| Formula | Symmetry | Case | Theory | κL [W/(m K)] | Isotopically pure κph [W/(m K)] | κL at 100 nm grain size [W/(m K)] | Thermal diffusivity of the lattice [mm²/s] | Volumetric heat capacity at constant volume [MJ/(m³ K)] | Cv-weighted anharmonic phonon linewidth as % of frequency |
|---|---|---|---|---|---|---|---|---|---|
| RhPTe | P2₁3 | at 600 K | r2SCAN | 11 | 11 | 6.3 | 5.2 | 2.17 | 0.69 |